DFT results

PBEsol predicts that the CsF6RbTi (11-20) surface (P3m1) (t_film = 12.1 Å) has an E_vac − E_VBM of 7.79 eV.

rVV10 predicts that a 2D slab of AlGa2N3 (Fmm2) (1-layer) has an E_vac − E_VBM of 5.42 eV.

LDA gives a 2D slab of AlOCl (aluminum oxide chloride) (Pmmn) (2 layers thick) an E_vac − E_VBM of 7.99 eV.

PBE predicts that a sheet of BiSb3Se2Te4 has an E_vac − E_VBM of 4.97 eV.

PBEsol predicts that the (001) surface of HfO2 (hafnium dioxide) (Pbca) (t_film = 10.1 Å) has an E_vac − E_VBM of 7.29 eV.

r2SCAN+D3(BJ) predicts that a 2D slab of GaInS2 (R3m) (2 layers thick) (remark: doubtful) has an E_vac − E_VBM of 5.91 eV.

r2SCAN predicts that the (110) surface of InAlGaAs3 (C2221) (5.5 Å film) has an E_vac − E_VBM of 4.32 eV.

rev-vdW-DF2 gives the LiNOSi (100) surface (Pca2_1) (t_film = 5.2 Å) an E_vac − E_VBM of 6.05 eV.

PBE+D4 gives a 2D slab of matlockite-type bismuthyl chloride (1-layer) an E_vac − E_VBM of 7.42 eV.

PBE predicts that the AlGaIn2N4 (11-20) surface (P3m1) (t_film = 6.7 Å) has an E_vac − E_VBM of 5.45 eV.

r2SCAN predicts that the (111) surface of Na2Te (Fm-3m) (12.3 Å film) has an E_vac − E_VBM of 4.29 eV.

PBE predicts that the SeTeZn2 (11-20) surface (R3m) (t_film = 8.4 Å) has an E_vac − E_VBM of 5.45 eV.

HSE06@PBE gives a 2D slab of GaInSe2 (R3m) (1-layer) (remark: doubtful) an E_vac − E_VBM of 6.49 eV.

LDA gives a slab cut parallel to the (010) plane of SiO2 (silicon dioxide) (approximately 9 Å thick, with Se on the outermost O sites) an E_vac − E_VBM of 5.91 eV.

r2SCAN predicts that the rock-salt lead sulphide (001) surface (t_film = 11.9 Å) has an E_vac − E_VBM of 4.64 eV. When PbS (Fm-3m) is measured, the ionisation energy is 5 eV (photoemission threshold).

PBEsol predicts that the (010) surface of MgCd3O4 (Amm2) (12.9 Å film) has an E_vac − E_VBM of 5.56 eV.